First-principles data

N at the Cu/TaN coincidence phase boundary, (111) plane of Cu against the Ta-terminated (0001) plane of WC-type TaN (site of lowest segregation energy, one solute atom per 0.66 nm², near-coincidence match of 4:3 surface cells, in-plane rotation 30°, misfit accommodated by straining TaN -0.6% and -0.6%) was studied in r²SCAN (remark: an idealized interface, with no sites tried inside the TaN), where its distance between the nitrogen solute and its closest copper neighbor equals 1.90 Å, its distance between the nitrogen solute and its closest tantalum neighbor equals 2.03 Å, its Bader charge on the N solute atom equals -1.52 e and its Voronoi atomic volume of segregated N equals 9.0 Å³.